{"formula": "Si2SO3", "sg": "C2", "xc": "HSE06", "shear modulus (Hill average) [GPa]": 31.71, "Young's modulus (Hill average) [GPa]": 71.57, "energy of mixing from SiS2 and SiO2 in the I-42d structure [meV/atom]": 66.24, "Poisson's ratio (Hill average)": 0.129, "longitudinal speed of sound in a polycrystal [km/s]": 5.785, "transverse speed of sound in a polycrystal [km/s]": 3.777}
{"formula": "H1 Na1 Sb2 Sr3", "sg": "Immm, #71", "xc": "PBEsol", "shear modulus (Hill average) [GPa]": 25.55, "Young's modulus (Hill average) [GPa]": 61.76, "Poisson's ratio (Hill average)": 0.208, "longitudinal speed of sound in a polycrystal [km/s]": 3.976, "transverse speed of sound in a polycrystal [km/s]": 2.413}
{"formula": "SrRhO6At", "sg": "P312", "xc": "PBEsol", "shear modulus (Hill average) [GPa]": 43.00, "Young's modulus (Hill average) [GPa]": 111.9, "elastic constant C11 [GPa]": 199.7, "elastic constant C12 [GPa]": 97.99, "elastic constant C13 [GPa]": 58.06}
{"formula": "Ba5 Ga1 Zn4", "sg": "P4/mmm, #123", "xc": "MACE-MPA-0 (machine-learned potential)", "shear modulus (Hill average) [GPa]": 17.67, "Young's modulus (Hill average) [GPa]": 43.42, "elastic constant C11 [GPa]": 47.97, "elastic constant C12 [GPa]": 15.64, "elastic constant C13 [GPa]": 16.33, "elastic constant C33 [GPa]": 47.19}
{"formula": "Co1 Ni12 Pd1 Pt2", "sg": "Fmm2, #42", "xc": "PET-OMat-S (machine-learned potential)", "shear modulus (Hill average) [GPa]": 71.20, "Young's modulus (Hill average) [GPa]": 190.9, "highest zone-centre vibration of the computed cell [cm⁻¹]": 267.2, "energy of mixing from PtCoNi6 and PtPdNi6 in the Pmm2 structure [meV/atom]": -2.907, "Poisson's ratio (Hill average)": 0.341, "longitudinal speed of sound in a polycrystal [km/s]": 5.156}
{"formula": "La2 N2 Pt1", "sg": "I4/mmm, #139", "xc": "MACE-MPA-0 (machine-learned potential)", "shear modulus (Hill average) [GPa]": 44.05, "Young's modulus (Hill average) [GPa]": 114.2, "elastic constant C11 [GPa]": 161.3, "elastic constant C12 [GPa]": 51.32, "elastic constant C13 [GPa]": 58.81, "elastic constant C33 [GPa]": 183.0}
{"formula": "Al2 Ge4 La2 Sr1", "sg": "Cm, #8", "xc": "PET-OMAD-S (machine-learned potential)", "shear modulus (Hill average) [GPa]": 27.48, "Young's modulus (Hill average) [GPa]": 71.93, "highest zone-centre vibration of the computed cell [cm⁻¹]": 305.4, "energy of mixing from Sr3Al2Ge4 and La3Al2Ge4 in the C2/m structure [meV/atom]": 12.10, "Poisson's ratio (Hill average)": 0.309, "longitudinal speed of sound in a polycrystal [km/s]": 4.160}
{"formula": "Au2 Ca3 P2 Sr1", "sg": "Cm, #8", "xc": "r2SCAN", "shear modulus (Hill average) [GPa]": 17.53, "Young's modulus (Hill average) [GPa]": 45.54, "energy of mixing from Sr2AuP and Ca2AuP in the R3m structure [meV/atom]": 5.901, "Poisson's ratio (Hill average)": 0.298, "longitudinal speed of sound in a polycrystal [km/s]": 3.532, "transverse speed of sound in a polycrystal [km/s]": 1.893}
{"formula": "In7 Te4 Tl1", "sg": "Cm, #8", "xc": "PET-OMAD-S (machine-learned potential)", "shear modulus (Hill average) [GPa]": 10.45, "Young's modulus (Hill average) [GPa]": 27.98, "highest zone-centre vibration of the computed cell [cm⁻¹]": 121.5, "energy of mixing from In2Te and Tl2Te in the P63/mmc structure [meV/atom]": 2.114, "Poisson's ratio (Hill average)": 0.339, "longitudinal speed of sound in a polycrystal [km/s]": 2.496}
{"formula": "Ag1 Cu3 Nb4 O12", "sg": "P1, #1", "xc": "SevenNet-0 (machine-learned potential)", "shear modulus (Hill average) [GPa]": 42.17, "Young's modulus (Hill average) [GPa]": 115.6, "highest zone-centre vibration of the computed cell [cm⁻¹]": 814.9, "energy of mixing from CuNbO3 and AgNbO3 in the P21/c structure [meV/atom]": 16.62, "Poisson's ratio (Hill average)": 0.370, "longitudinal speed of sound in a polycrystal [km/s]": 5.808}
{"formula": "As4 La5 P2 Y1", "sg": "C2/m, #12", "xc": "PET-OMat-S (machine-learned potential)", "shear modulus (Hill average) [GPa]": 38.71, "Young's modulus (Hill average) [GPa]": 97.46, "highest zone-centre vibration of the computed cell [cm⁻¹]": 238.3, "energy of mixing from La3PAs2 and Y3PAs2 in the Immm structure [meV/atom]": 11.33, "Poisson's ratio (Hill average)": 0.259, "longitudinal speed of sound in a polycrystal [km/s]": 4.603}
{"formula": "RuCuAl3", "sg": "I4mm", "xc": "MACE-MPA-0 (machine-learned potential)", "shear modulus (Hill average) [GPa]": 74.67, "Young's modulus (Hill average) [GPa]": 192.9, "elastic constant C11 [GPa]": 212.4, "elastic constant C12 [GPa]": 125.9, "elastic constant C13 [GPa]": 107.2, "elastic constant C33 [GPa]": 293.6}
{"formula": "Ag3 Na1 Ra2 S8 Si2", "sg": "P2, #3", "xc": "PET-MAD-S 1.6 (machine-learned potential)", "shear modulus (Hill average) [GPa]": 15.20, "Young's modulus (Hill average) [GPa]": 41.01, "highest zone-centre vibration of the computed cell [cm⁻¹]": 510.2, "Poisson's ratio (Hill average)": 0.349, "longitudinal speed of sound in a polycrystal [km/s]": 3.737, "transverse speed of sound in a polycrystal [km/s]": 1.800}
{"formula": "Ag1 Ba2 F1 O2", "sg": "R3̄m, #166", "xc": "SevenNet-0+D3(BJ) (machine-learned potential)", "shear modulus (Hill average) [GPa]": 9.00, "Young's modulus (Hill average) [GPa]": 25.32, "elastic constant C11 [GPa]": 65.91, "elastic constant C12 [GPa]": 49.56, "elastic constant C13 [GPa]": 34.92, "elastic constant C33 [GPa]": 49.19}
{"formula": "Al1 Cu1 S1 Te1", "sg": "Cc, #9", "xc": "PET-OMat-S (machine-learned potential)", "shear modulus (Hill average) [GPa]": 27.37, "Young's modulus (Hill average) [GPa]": 71.71, "Poisson's ratio (Hill average)": 0.310, "longitudinal speed of sound in a polycrystal [km/s]": 4.679, "transverse speed of sound in a polycrystal [km/s]": 2.455, "elastic Debye temperature [K]": 288.0}
{"formula": "LaWB4", "sg": "Cmmm", "xc": "PET-OMat-S (machine-learned potential)", "shear modulus (Hill average) [GPa]": 169.1, "Young's modulus (Hill average) [GPa]": 394.1, "highest zone-centre vibration of the computed cell [cm⁻¹]": 839.9, "Poisson's ratio (Hill average)": 0.165, "longitudinal speed of sound in a polycrystal [km/s]": 6.943, "transverse speed of sound in a polycrystal [km/s]": 4.396}